DFT results

Calculations on Ge4PdPt3Ti4 (space group P-43m, No. 215) with PET-OMat-S (machine-learned potential) yield a cell volume per atom of 17.8 Å³ per atom.
Calculations on AlAs2B4Sb3 (space group Imm2, No. 44) with SevenNet-0 (machine-learned potential) yield a cell volume per atom of 18.2 Å³ per atom.
With MS0, we obtain for Sc4IrAg3 (space group P4/mmm) a cell volume per atom of 19.0 Å³ per atom.
With HSE06, we obtain for B2CaSe4 (space group Cccm, No. 66) a cell volume per atom of 21.1 Å³ per atom.
With LDA, we obtain for CoMoW2 (space group Ama2, No. 40) (remark: doubtful) a cell volume per atom of 14.0 Å³ per atom.
With HSE06, we obtain for AlAs4In3 (space group Pm, No. 6) a cell volume per atom of 27.0 Å³ per atom.
With r2SCAN, we obtain for Sc3Si5 (space group P-62m, No. 189) a cell volume per atom of 16.7 Å³ per atom.
Calculations on MoNV2 (space group C2/m, No. 12) with r2SCAN yield a cell volume per atom of 11.8 Å³ per atom.
With PBEsol, we obtain for Li3NbS3Te (space group R3m, No. 160) a cell volume per atom of 28.6 Å³ per atom.
Calculations on GeLaS (space group P4/nmm, No. 129) with PBEsol yield a cell volume per atom of 23.4 Å³ per atom.
With HSEsol, we obtain for VAu3 (space group R-3m) a cell volume per atom of 16.9 Å³ per atom.
With SevenNet-l3i5 (machine-learned potential), we obtain for InMgPt2 (space group I4/mmm, No. 139) (-1.5% (001) biaxial strain) a cell volume per atom of 16.6 Å³ per atom.